DFT results

- Mg-Cu compound Mg4Cu (I4/m, tetragonal): OFR2 magnetization 0.00 T, absolute DOS spin polarization at EF 0.00 %